Computed values

HSE06 hybrid DFT gives the point defect Mn_La in hexagonal lanthanum oxide in P-3m1 (charge 0, spin 2, about C1 symmetry, nucleus: O with 1 Mn at 1.89 Å and 3 La at 2.41 to 2.53 Å, 1.89 Å from the atom with the most spin, mean of 2 alike) an isotropic ¹⁷O hyperfine coupling a of -0.31 MHz, an axial ¹⁷O hyperfine coupling b (A∥ = a + 2b) of 2.44 MHz, a quadrupole coupling eQVzz/h of ¹⁷O of -2.87 MHz, a field-gradient asymmetry η of 0.49, a net spin on the atom (in its Voronoi cell) of 0.035 electrons and a net p spin on the atom (in its PAW sphere) of 0.011 electrons.
DFT-LDA gives a bilayer of GaSe-type Ga2SeTe (Se-Ga-Ga-Te from the bottom) sliding from AbbA BaaB to AbbA CbbC stacking (sites lettered from the bottom, anions in capitals) (remark: not checked against measurements; the LDA lacks long-range dispersion) an interlayer binding energy (in AbbA CbbC stacking) of 9.73 meV/Å².
r2SCAN on HSE06 geometries gives a nearest-neighbor H_i–Al_Zr pair in HfZrO4 (HZO) in Pc (polar orthorhombic phase, Hf and Zr in alternate (001) planes, charge +1, spin 1/2, about C1 symmetry, nucleus: O with 2 Zr at 2.09 to 2.21 Å, 1 Hf at 2.19 Å and 1 O at 2.28 Å, 2.28 Å from the atom with the most spin) (remark: a lower, rearranged state exists; in a test radical the isotropic part was over 25% off the all-electron value) an isotropic ¹⁷O hyperfine coupling a of -68.1 MHz and an axial ¹⁷O hyperfine coupling b (A∥ = a + 2b) of -55.3 MHz.
optB86b-vdW gives a bilayer of BiTeCl (Te-Bi-Cl from the bottom) in AbC CbA stacking (sites lettered from the bottom, anions in capitals) (remark: not checked against measurements; sensitive to the choice of valence shells) an energy relative to AbC AcB stacking of 88.87 meV per unit cell and an interlayer spacing between the facing atomic planes of 3.793 Å.
LAK on r2SCAN geometries predicts that GaN:In (P6_3mc, N_In = 6.1×10²⁰ cm⁻³, substitutional on 1.39% of the Ga sublattice) (periodic neutral impurities, r2SCAN lattice of the undoped host, spin-orbit coupling neglected) (remark: the same calculation in HSE06 missed its lab check) has a calculated change in the band gap on doping (between the host-like band edges) of -0.023 eV.
harmonic transition-state theory on RPBE//rev-vdW-DF2 gives the reaction Ru(acac)2(CO)2* → Ru(acac)(CO)2* + acac* on Al-terminated RuAl(100) (acac: acetylacetonate) (remark: the barrier may be far too high, as the path may not begin at the reactant's lowest pose) a log10 of the forward rate constant in s⁻¹ (200 °C) of 3.2, a log10 of the forward rate constant in s⁻¹ (300 °C) of 4.9 and a log10 of the forward rate constant in s⁻¹ (400 °C) of 6.2.
PBEsol (partly with r2SCAN force constants) + T-matrix and Boltzmann transport predicts that the point defect N_i in wurtzite beryllium oxide (charge state -1, free-carrier scattering neglected, directionally averaged) (remark: the same calculation in r2SCAN missed its lab check on dopants that give free carriers; the defect's scattering is probably a little low) has a threshold defect concentration (lowering the lattice thermal conductivity at 300 K by 10%) of 6.4e+18 cm⁻³ and a threshold defect concentration (lowering the lattice thermal conductivity at 300 K by 50%) of 7.5e+19 cm⁻³.
HSE06 hybrid DFT gives a nearest-neighbor Ta_Hf–N_O pair in polar orthorhombic hafnium oxide in Pca2_1 (lowest-energy structure taken separately for each charge) (remark: not checked against measurements) a relaxation volume (charge +1, Fermi level at the valence band top) of -1.8 Å³ and a relaxation volume (charge +1, Fermi level at the conduction band bottom) of -0.4 Å³.
r2SCAN+rVV10 predicts that antipolar orthorhombic (Pbca) ZrO2 with Mg on 3.12% of the cation sites, compensating vacancies on 1.56% of the O sites and uncompensated vacancies on 1.56% of the O sites (stress-free, one quasi-random Zr31MgO62 cell) (remark: not checked against measurements) has a shortest edge of the pseudocubic cell of 5.029 Å, a middle edge of the pseudocubic cell of 5.086 Å and a longest edge of the pseudocubic cell of 5.247 Å.
PBEsol on r2SCAN geometries predicts that vacancy-mediated migration of cadmium in TiN (titanium nitride) in Fm-3m (substitutional on the Ti site, paired with V_Ti) (remark: not checked against measurements; activation energies built on it missed their lab check) has a migration barrier (in all three dimensions) of 3.67 eV and a top of the highest hop in which the guest moves (above the lowest guest-vacancy pair) of 1.21 eV.
r2SCAN meta-GGA predicts that Nb on Si's site in ZrSi2 in Cmcm (the lowest of the inequivalent sites) has a Bader charge of Nb of 0.42 e, a magnetic moment of Nb of 0 μB, a relaxation volume of 8.8 Å³, a shortest Nb-Si distance of 2.68 Å and a shortest Nb-Zr distance of 2.78 Å.
PBEsol on rescaled r2SCAN geometries gives an extra He atom in amorphous Ta36Si14N50 (in one cell, at the highest saddle of the easiest endless path, with nearby atoms Ta 1.84, Si 2.06, N 2.17 Å away, without zero-point energy) (remark: not checked against measurements; for H in metallic glasses such barriers are mostly above the measured ones; a learned potential made the glass) an activation energy of permeation (per atom, from He gas) of 3.68 eV and an activation energy of diffusion of 3.06 eV.